| Crystal | Symmetry | Case | Functional | Remark | Principal ¹³C hyperfine value (smallest in size) [MHz] | Principal ¹³C hyperfine value (middle in size) [MHz] | Principal ¹³C hyperfine value (largest in size) [MHz] | Core-polarization part of the isotropic ¹³C hyperfine coupling [MHz] |
|---|---|---|---|---|---|---|---|---|
| cubic carbon | Fd-3m, No. 227 | N–Al defect pair (N_C–Al_C), charge +1, spin 1/2, about Cs symmetry, nucleus: C with 4 C at 1.52 to 1.55 Å, 2.36 Å from the atom with the most spin, mean of 2 alike, the lower in isotropic coupling's size of 2 such | HSE | probably depends on the cell's size | 3.67 | 3.92 | 13.6 | -3.47 |